DFT results

- Ga2Al2NP3 in Cm, +1% biaxial strain in the (100) plane: HSE06 unit-cell parameter a 12.17 angstrom, cell parameter along the b axis 3.700 angstrom, c lattice constant 6.433 angstrom, density 3.505 g/cc, mean NN distance 2.156 angstrom, d_min(Al–first shell) 1.946 angstrom